rev-vdW-DF2 run on AlPd (P213, cubic), (201) face, outer planes as cut: Al/Al/Al/Pd at depths of 0.0/0.4/0.7/0.9 Å (remark: not checked against measurements) finished: work function = 4.51 eV